Computed values

Task: estimate the transition-state theory on ωB97M(2)//ωB97M-V result for the gas-phase reaction TaI5 + NH3 → TaI4(NH2) + HI (remark: not checked against measurements; the barrier from the reactants' complex may be much higher).
Answer: log10 of the rate per molecule in s⁻¹ under 100 Pa of the co-reactant (200 °C) -1.8, log10 of the rate per molecule in s⁻¹ under 100 Pa of the co-reactant (300 °C) -1.1 and log10 of the rate per molecule in s⁻¹ under 100 Pa of the co-reactant (400 °C) -0.6

Task: estimate the rev-vdW-DF2//r2SCAN+rVV10 result for the reaction Cl(g) → Cl(surface) on Cl-adsorbed Pd(110) (θ = 14.0 Cl/nm², initially adsorbate-free surface) (0.86 nm² surface cell) (remark: r2SCAN+rVV10 missed its lab check; a rebuilt layer, which a real surface needn't reach; its electronic state is in doubt; r2SCAN+rVV10's magnetism here may be an artefact).
Answer: mean reaction energy (from zero up to this coverage) -2.71 eV

Task: estimate the harmonic transition-state theory on RPBE//rev-vdW-DF2 result for Al(C<sub>2</sub>H<sub>5</sub>)Cl* → AlCl* + C<sub>2</sub>H<sub>5</sub>* on Al-terminated γ-TiAl(110).
Answer: log10 of the forward rate constant in s⁻¹ (200 °C) 7.6, log10 of the forward rate constant in s⁻¹ (300 °C) 8.4, log10 of the forward rate constant in s⁻¹ (400 °C) 8.9 and log10 of the backward rate constant in s⁻¹ (300 °C, per site at unit coverages) 10.4

Q: What does r2SCAN give for the indium–gold complex (In<sub>Si</sub>–Au<sub>Si</sub>) in Si-I (spin magnetic moments of 2 and 1 μB in charge states 0 and -1, respectively) (remark: the spin is unsure; this method missed its lab check)?
A: The transition level above valence band (0/-1) is 0.48 eV and the transition level below conduction band (0/-1) is 0.29 eV.

Q: What does PBEsol on r2SCAN geometries give for the O monovacancy at a prismatic fault on the (11-20) plane of ZnO (#186) (1/2[1-101] translation, in the 0 charge state) (remark: not checked against measurements)?
A: The segregation energy (on the site nearest the fault plane, negative if bound) is -0.034 eV and the segregation energy (on the lowest site near the fault, negative if bound) is -0.100 eV.

Task: estimate the scalar-relativistic CCSD(T) result for an isolated pair of neutral Sc and Ba atoms (lowest electronic state found, relative to the separate atoms) (remark: not checked against measurements).
Answer: interaction energy (1.6 Å apart) 21.10 eV, interaction energy (1.8 Å apart) 10.48 eV and interaction energy (2.6 Å apart) 0.880 eV

Task: estimate the r2SCAN result for Cr on Ga's site in wurtzite GaN (P63mc) (net spin 3 μB at charge 0 and 4 μB at charge -1) (remark: one charge would lose its carrier to a band; such energies were too low in their lab check).
Answer: vertical photoionization energy (electron release from charge -1) 0.25 eV and vertical emission energy if radiative (hole capture at charge -1) 2.12 eV

Q: What does r2SCAN + transition-state theory with r2SCAN vibrations give for a tantalum interstitial (Ta<sub>i</sub>) in TaAl<sub>3</sub> (#139) (TiAl3 prototype, Pearson symbol tI8) (remark: this method missed its lab check on diffusion in compounds; its lowest form is Ta on Al's site plus Al interstitial)?
A: The log10 of the defect's own diffusion coefficient in cm²/s at 300 °C (along c) is -22.4.